Simulation summary

Compound	Symmetry	Functional	Remark	Result
C3 K1 N5 O4	P2_1/c	r2SCAN	-	energy above hull 751 meV/atom; cohesive energy 4.64 eV/atom; density 2.06 g/cm³
K1 Rb1 Te1	F-43m	r²SCAN+rVV10	-	volume 47.9 Å³/atom
AuGeS	Pca21	r2SCAN	-	resistivity times mean free path along worst axis 47.5 ×10⁻¹⁶ Ω m²
F1 H2 Rb1 Sr1	P4/mmm	r2SCAN	-	energy of formation -1.50 eV/atom
O4 Sb1 Ti1 Tl1	P2_1/m	HSE06	-	calculated least direct gap 4.23 eV; calculated band gap with spin-orbit coupling 4.00 eV; calculated least direct gap with spin-orbit coupling 4.14 eV
Pt12 Sn3 Zn1	P4/mmm	r2SCAN	-	electrons per atom (filled shells, Pt 5d) 9.0; band centre from the Fermi level (filled shells, Pt 5d) -3.33 eV; electrons per atom (filled shells, Zn 3d) 10; band centre from the Fermi level (filled shells, Zn 3d) -6.94 eV; electrons per atom (filled shells, Sn 5s) 1.5; band centre from the Fermi level (filled shells, Sn 5s) -7.97 eV
Co1 Ir2	Immm	r2SCAN	metallic, and in good metals electrons carry most of the heat	bulk over shear modulus 1.78; longitudinal sound speed 5.31 km/s; transverse sound speed 3.01 km/s; mean sound speed 3.35 km/s; Debye temperature 422 K; minimum lattice thermal conductivity 1.1 W/(m K)
Ba6 In2 Ir1	P2_1/c	r2SCAN	-	states at Fermi level with spin-orbit coupling 0.43 per eV per atom
Ca8 Ga2 Ge1	C2/m	r2SCAN	-	elastic constant (C46) 1.3 GPa
Te3 Ti2	P2_1/m	r²SCAN+rVV10	-	states at the Fermi level per eV per atom of its element (Ti 3d) 0.95; states at the Fermi level per eV per atom of its element (Te 5s) 0.006; states at the Fermi level per eV per atom of its element (Te 5p) 0.079
Au1 O6 Yb3	P-1	r2SCAN	-	sizes of spin moments (with spin-orbit coupling, Yb) 0.84 μB
Au2 Mg5	Ibam	r2SCAN	-	reflectance (450 nm) 77 %; reflectance (550 nm) 78 %; reflectance (633 nm) 74 %; reflectance (650 nm) 73 %